1. substitutional N at the O site in a-InGaZnO with In:Ga:Zn = 5:1:6, at the position of a host O atom formerly bound to In (2.14 Å), In (2.20 Å) and In (2.21 Å): HSE06 hybrid DFT (remark: a learned potential made the glass; not checked against measurements, and a related check on crystals missed; one site in one model) O-vacancy filling reaction energy vs. ½N2 (q_empty = 0, q_filled = -1, EF at CBM, favorable below zero) 1.77 eV, O-vacancy filling reaction energy vs. ½N2 (q_empty = +2, q_filled = -1, EF at CBM, favorable below zero) 2.11 eV
2. Zn12Lu (space group I4/mmm), geometry optimized at the r²SCAN level: r2SCAN + spin-orbit coupling + Boltzmann transport with a constant mean free path (remark: the same calculation in r2SCAN missed its lab check; the mean Hall coefficient's sign depends on the scattering that is assumed) ordinary low-field Hall coefficient RH for B ∥ a at 295 K (negative for electrons) -0.674 ×10⁻¹⁰ m³/C, ordinary weak-field Hall coefficient at 295 K with the field along the c axis (negative for electron-like carriers) 4.34 ×10⁻¹⁰ m³/C, direction-averaged ordinary low-field Hall coefficient RH at 295 K (negative for electrons) 0.998 ×10⁻¹⁰ m³/C
3. N in place of one Al atom in the top plane of the Al-terminated NiAl(100) surface, N relaxes off the site: RPBE on rescaled rev-vdW-DF2 geometries (remark: the same calculation in rev-vdW-DF2 missed its lab check on pure metals; metastable, as the impurity lies over 1 eV lower away from the site; reference state: run without spin, though it may be magnetic) E_seg (vs. equivalent site 5.7 Å deep, negative when this site is preferred) -1.65 eV
4. an O vacancy near the interface of SiO2 on Si3N4, 0.4 Å into the amorphous SiO2 from interface 1, at a site bonded to 2 Si: HSE06 hybrid DFT (remark: one site in one model; the carrier is trapped on other atoms nearby; this method missed its lab check; includes rebonding) ε_vert(-2→-1) − E_VBM(a-Si3N4) 2.42 eV, structural relaxation energy after vertical charging, q = -2 to q = -1 1.39 eV, ΔQ between the relaxed geometries of charge states -1 and -2 3.4 amu^½ Å
5. intermediate in the aqueous cleavage of the Si-Si bond of SiHF-Si on an edge of a ten-atom cage cut from silicon and capped with H, as on a (100) face (a cluster model of silicon) by HF2⁻, 3 further explicit waters, etchant at 1 mol/L, associative path; at this point: adduct: B3LYP-D4/C-PCM Si–Si distance to the leaving group 2.356 Å
6. the gas-phase dissociative electron attachment e⁻ + AlHFCl → AlFCl + H⁻: ωB97M-V//ωB97X-D3(BJ) (remark: not checked against measurements) thermodynamic energy threshold E_thr at 0 K 2.90 eV
7. NaTaO3 with the perovskite structure, (001) film at -3% biaxial strain, space group Pna21, pseudocubic axes a ≤ b, single domain at 0 K and fixed strain: r2SCAN+rVV10 with PBEsol's Born charges and ε∞ (remark: this method missed its lab check; seems to include a switch that may be irreversible; the cell is polar, so this may be a frozen ferroelectric's response; r2SCAN+rVV10 missed a lab check of how strain shifts anatase's soft mode; the soft mode is very sensitive to the pseudopotentials) out-of-plane ΔP at 1 MV/cm (softer polarity) 39.94 μC/cm2, out-of-plane energy storage density at 1 MV/cm (softer polarity) 2.95 J/cm³
8. InGaZnO4 in a low-density amorphous state at 5.24 g/cm³, O atom (bonded to 1 In and 3 Zn; 2.84 Å from the defect) at an O vacancy (charge 0; the missing O was bonded to 1 Ga and 2 Zn; nearest metals Ga at 1.4 Å, Zn at 1.6 Å, Zn at 2.4 Å, Zn at 3.2 Å and In at 3.5 Å): r2SCAN meta-GGA (remark: such values missed their lab check; a learned potential made the glass) ¹⁷O quadrupolar coupling constant C_Q -2.30 MHz, quadrupolar asymmetry 0.64
9. polar orthorhombic (Pca2_1) HfO2, Al on 6.25% of cation sites, Sc on 6.25% of cation sites, compensating O vacancies on 3.12% of O sites, cell and ions relaxed to zero stress, single Hf28Al2Sc2O62 SQS cell, single-domain state, 1 along the long axis, 3 along P measured from the fluorite phase: r2SCAN+rVV10 (remark: functionals disagree widely) clamped-ion piezoelectric constant e33 0.46 C/m², e33 (internal-strain contribution) -0.05 C/m²
10. monoclinic (P21/c) ZrO2 with Ga on 3.12% of the cation sites, Sc on 3.12% of the cation sites and compensating vacancies on 1.56% of the O sites, stress-free, one quasi-random Zr30GaScO63 cell: DFT-LDA (remark: not checked against measurements) energy difference from the polar Pca2_1 phase, E − E(Pca2_1) -35.6 meV per formula unit
11. amorphous In-Ga-Zn oxide (In:Ga:Zn = 5:1:3), O atom (bonded to 3 In at 2.11 to 2.31 Å), defect-free, quenched sample 1: r2SCAN with semicore states (remark: such values missed their lab check; a learned potential made the glass) ¹⁷O quadrupolar coupling constant C_Q -3.03 MHz
12. 4H-carborundum (space group P63mc), substitutional As impurity at the Si site next to the C vacancy, most stable geometry for each charge state: DD-r2SCAN (remark: not checked against measurements) relaxation volume in charge state -1 with the Fermi level at the valence band maximum 1.3 Å³, ΔV_rel (q = -1, EF = EC) 0.9 Å³, linear strain dependence of the formation energy under in-plane biaxial tension on (001), defect charge -1, Fermi level pinned at the valence band edge 54 meV/%, strain derivative of the defect formation energy for uniaxial stress along [100] (tensile strain positive), charge state -1, EF at the VBM, minimum over defect orientations -98 meV/%, maximum strain derivative of the defect formation energy over orientations, uniaxial tension along [100], charge state -1, Fermi level at the VBM 137 meV/%